Ge–Ge bond oxidation in GeH₂(GeH₃)-GeH₃ (a germanium cluster model) by H₂O₂ in aqueous solution, 3 additional explicit water molecules, 1 M etchant, single-step oxidation by ωB97M-V/C-PCM//B3LYP-D4 (remark: this method missed its lab check; B3LYP-D4 and ωB97M-V disagree, so the saddle may be misplaced; probably too high, as this functional overestimates saddles with a long O-O bond; ωB97M-V's barriers for Ge and SiGe are far above those from measured etch rates) => effective activation Gibbs energy at 25 °C (maximum rise above the lowest preceding minimum, reactants included) 179.6 kJ mol⁻¹, log10 of the per-bond transition state theory rate in s⁻¹ at 25 °C in 1 M etchant -18.7
Si–C bond oxidation by H₂SO₅ in aqueous solution for the Si(OSiH₃)₃-CH₃ cluster model of low-k organosilicate glass, extra explicit H2O: 3, etchant: 1 M and preassociated, oxidation: multistep by ωB97M-V/SMD//B3LYP-D4 (remark: this method missed its lab check; probably too high, as this functional overestimates saddles with a long O-O bond) => effective activation Gibbs energy at 25 °C (maximum rise above the lowest preceding minimum, reactants included) 173.3 kJ mol⁻¹, base-10 logarithm of the per-bond Eyring rate in s⁻¹ at 25 °C and a pre-associated etchant concentration of 1 mol L⁻¹ -17.6
Si–Si oxidation in SiH(SiH₃)₂–SiH₃ (Si cluster model) by CH3COOOH(aq), 3 additional explicit water molecules, 1 M etchant, single-step oxidation by DLPNO-CCSD(T)/CBS//B3LYP-D4 plus ωB97M-V/SMD solvation (remark: this method missed its lab check) => effective activation Gibbs energy at 25 °C (maximum rise above the lowest preceding minimum, reactants included) 110.8 kJ mol⁻¹, log10 of the per-bond transition state theory rate in s⁻¹ at 25 °C in 1 M etchant -6.6
Si–C cleavage reaction of Si(OH)₃-CH₂SiH₃ (a cluster modeling SiC or SiCO) with HF in water, 1 further explicit water, etchant at 1 mol/L, an alternative to the lowest path found, direct path with no adduct by ωB97M-V/SMD//B3LYP-D4 (remark: this method missed its lab check) => effective activation Gibbs energy at 25 °C (maximum rise above the lowest preceding minimum, reactants included) 177.8 kJ mol⁻¹
Hf-O bond breaking by H2O in the water-solvated Hf(OH)₃-OHf(OH)₃ cluster model of HfO₂, hydrolysis in pure H₂O, 3 explicit waters in addition to the reactants by LC-ωPBE-D3(BJ)/SMD//B3LYP-D4 (remark: this method missed its lab check; the metal has fewer neighbors than in many solids, so may react far more easily than its film; the metal may hold too few waters; ωB97M-V's barriers on metals are below measured ones; forms with a further bridge, which can be much lower, were left out) => effective activation Gibbs energy at 25 °C (maximum rise above the lowest preceding minimum, reactants included) 65.4 kJ mol⁻¹, log₁₀(k_TST/s⁻¹) per bond (pure H₂O, 25 °C) 1.3
Ge-Sn bond breaking by H2O in the water-solvated GeF₃-SnH₃ cluster model of GeSn, associative reaction in pure water with 3 more waters included explicitly by ωB97M-V/C-PCM//B3LYP-D4 (remark: this method missed its lab check) => effective activation Gibbs energy at 25 °C (maximum rise above the lowest preceding minimum, reactants included) 175.6 kJ mol⁻¹, log₁₀(k_TST/s⁻¹) per bond (pure H₂O, 25 °C) -18.0
OH⁻-induced splitting of Ge(OH)₂F-OGe(OH)₃ (GeO₂ model cluster) at its Ge–O bond under aqueous conditions, 1 M etchant, 3 more waters treated explicitly, associative channel by LC-ωPBE-D3(BJ)/SMD//B3LYP-D4 (remark: this method missed its lab check) => effective activation Gibbs energy at 25 °C (maximum rise above the lowest preceding minimum, reactants included) 58.2 kJ mol⁻¹, log10 of the per-bond transition state theory rate in s⁻¹ at 25 °C in 1 M etchant 2.6
water attack facilitated by HF(aq) on the SiN_x model cluster Si(OH)₃-NH₂ with rupture of the Si–N bond, 3 additional explicit waters, etchant concentration 1 mol/L, associative mechanism, alternative to the lowest-energy path located by r2SCAN-D4/SMD//B3LYP-D4 (remark: this method missed its lab check; ωB97M-V's Si-N barriers are far below those from measured etch rates) => effective activation Gibbs energy at 25 °C (maximum rise above the lowest preceding minimum, reactants included) 48.9 kJ mol⁻¹
Si–O bond cleavage in Si(OH)₃-OSiH₃ (a cluster model of SiO₂) by NH₃ in aqueous solution, 1 M etchant, 3 more waters treated explicitly, associative channel by ωB97M-V/C-PCM//B3LYP-D4 (remark: this method missed its lab check) => effective activation Gibbs energy at 25 °C (maximum rise above the lowest preceding minimum, reactants included) 115.0 kJ mol⁻¹, log10 of the per-bond transition state theory rate in s⁻¹ at 25 °C in 1 M etchant -7.3
aqueous cleavage of the Sn-O bond of Sn(OH)3-OSn(OH)2CH3 (a cluster model of a tin-oxo resist) by H2O2 (keeping its O-O bond), microsolvated by 3 extra waters, 1 mol/L etchant, metal binds the entering ligand first by ωB97M-V/C-PCM//B3LYP-D4 (remark: this method missed its lab check; rough, as its top isn't a saddle; the metal has fewer neighbors than in many solids, so may react far more easily than its film; the metal may hold too few waters; ωB97M-V's barriers on metals are below measured ones; forms with a further bridge, which can be much lower, were left out) => effective activation Gibbs energy at 25 °C (maximum rise above the lowest preceding minimum, reactants included) 69.2 kJ mol⁻¹, log10 of the per-bond transition state theory rate in s⁻¹ at 25 °C in 1 M etchant 0.7
hydrolytic cleavage of the silicon–oxygen bond of the SiO₂ model compound Si(OSiH₃)₂Cl-OSiH₃ by H₃O⁺ in aqueous acid, etchant conc. 1 M, 3 added explicit waters, 2nd alternate to the lowest path located, associative type by LC-ωPBE-D3(BJ)/SMD//B3LYP-D4 (remark: this method missed its lab check; probably too high, as the hydronium must stay beside the bond) => effective activation Gibbs energy at 25 °C (maximum rise above the lowest preceding minimum, reactants included) 124.6 kJ mol⁻¹
reaction SiH₂(GeH₃)-H + F⁻ (Si-H cleavage, aqueous, SiGe cluster model), 1 M etchant, 3 more waters treated explicitly, associative channel by LC-ωPBE-D3(BJ)/SMD//B3LYP-D4 (remark: this method missed its lab check) => effective activation Gibbs energy at 25 °C (maximum rise above the lowest preceding minimum, reactants included) 120.2 kJ mol⁻¹, log10 of the per-bond transition state theory rate in s⁻¹ at 25 °C in 1 M etchant -8.3